Calculated properties

## lone Zn ad-atom on Ta(100)
r2SCAN+rVV10 results
distance to the nearest Ta atom (at the easiest hop's saddle): 2.71 Å
height above the clean surface's outermost atom (at the easiest hop's saddle): 2.14 Å
Bader charge (at the easiest hop's saddle): -0.25 e
magnitude of its Hirshfeld spin moment (at the easiest hop's saddle): 0.00 μB

## a single S adatom on bare TaC(100)
r2SCAN+rVV10 results
distance to the nearest Ta atom (at its lowest site): 2.19 Å
height above the clean surface's outermost atom (at its lowest site): 2.58 Å
Bader charge (at its lowest site): -0.82 e
magnitude of its Hirshfeld spin moment (at its lowest site): 0.00 μB